formula & symmetry & system & theory & remark & surface energy [J/m2] & measured \\
\hline
Sc$_{2}$Zr$_{2}$N$_{3}$ & C2/m, monoclinic & (101)-oriented surface & r2SCAN & - & 1.63 & - \\
Cu$_{2}$Be$_{3}$O$_{5}$ & I-4m2, tetragonal & (100)-oriented surface & r²SCAN+U & - & 1.46 & - \\
Na$_{2}$Ca(CO$_{3}$)$_{2}$ & P-4, tetragonal & (111)-oriented surface & r2SCAN & perhaps lowered by a distortion & 0.50 & - \\
Sr$_{2}$Mg$_{3}$Se$_{5}$ & P2/m, monoclinic & (001)-oriented surface & r²SCAN+rVV10 & - & 0.43 & - \\
CoNi7Si8 & P-1 & (20-1) surface, no spin & r2SCAN & - & 2.09 & - \\
PbCoMnF$_{6}$ & P312, trigonal & (11-20)-oriented surface & r2SCAN & - & 0.47 & - \\
K$_{3}$Cu$_{3}$W$_{2}$S$_{7}$ & P2$_{1}$, monoclinic & (100)-oriented surface & r2SCAN & - & 0.04 & - \\
Ge$_{2}$Si & Imma, orthorhombic & (107)-oriented surface & r2SCAN & - & 1.24 & - \\
Rh2O3(II)-type Al$_{2}$O$_{3}$ & - & (100)-oriented surface & r2SCAN & - & 1.59 & Al2O3 (phase not stated): mean surface energy 0.905 J/m² (polycrystal) \\
Ni3V2O8 & P21/c & (10-2) surface & r2SCAN & - & 0.64 & - \\
Ca7Nb2O12 & R32 & (01-12) surface & r2SCAN & perhaps lowered by a distortion & 1.12 & - \\
NdNiIn & P-62m & (10-10) surface, no spin & r2SCAN & - & 1.30 & - \\
B4As3S4 & P312 & (10-13) surface & r²SCAN+rVV10 & may be polar & 0.70 & - \\
CsSc$_{2}$S$_{3}$ & P-3m1, trigonal & (01-12)-oriented surface & r²SCAN+rVV10 & - & 0.53 & - \\
Ba$_{2}$Pd$_{9}$Hg & P-6m2, hexagonal & (21-30)-oriented surface & r²SCAN+rVV10 & - & 1.42 & - \\
ordered Sn$_{0.5}$Si$_{0.5}$S$_{2}$ & I-4, tetragonal & (112)-oriented surface & r2SCAN & - & 0.41 & - \\
YAgS$_{2}$ & Pnma, orthorhombic & (011)-oriented surface & r2SCAN & - & 0.58 & - \\
Cs$_{2}$SnWN$_{4}$ & Imm2, orthorhombic & (130)-oriented surface & r²SCAN+rVV10 & - & 0.32 & - \\
ReFeP & Pnma, orthorhombic & (210)-oriented surface, spin-unpolarized & r2SCAN & - & 2.41 & - \\
TiOs$_{3}$Si$_{2}$ & P-3m1, trigonal & (10-12)-oriented surface & r2SCAN & - & 2.32 & - \\
Ga$_{8}$Al$_{8}$GeSi$_{3}$Sb$_{8}$Te$_{4}$ & P222, orthorhombic & (120)-oriented surface & r²SCAN+rVV10 & - & 0.78 & - \\
ordered MgSe$_{0.5}$S$_{0.5}$ & Pnma, orthorhombic & (100)-oriented surface & r2SCAN & - & 0.43 & - \\
ordered Cs$_{0.5}$Rb$_{0.5}$F & Pnma, orthorhombic & (122)-oriented surface & r2SCAN & - & 0.26 & - \\
CuGa$_{2}$O$_{2}$(PO$_{4}$) & C2/c, monoclinic & (010)-oriented surface & r2SCAN & - & 0.58 & - \\
ZrCrSi & P4/nmm & (110) surface & r2SCAN & - & 1.92 & - \\
B$_{4}$As$_{3}$P & I-42m, tetragonal & (211)-oriented surface & r2SCAN & - & 1.72 & - \\
ordered Ge$_{0.5}$Si$_{0.5}$ & Pnma, orthorhombic & (001)-oriented surface & r²SCAN+rVV10 & - & 1.31 & - \\
Th7Zr3O20 & P-1 & (112) surface & r2SCAN & - & 1.08 & - \\
cubic double perovskite Sr$_{2}$AlTaO$_{6}$ & - & (210)-oriented surface & r2SCAN & - & 1.59 & - \\
ThU$_{3}$C$_{4}$ & Cmmm, orthorhombic & (201)-oriented surface & r2SCAN & - & 1.03 & - \\
ThZrO4 & Fd-3m & (111) surface & r2SCAN & - & 0.85 & - \\
Mg$_{3}$In$_{28}$CrN$_{32}$ & P3m1, trigonal & (21-30)-oriented surface, spin-unpolarized & r2SCAN & - & 1.49 & - \\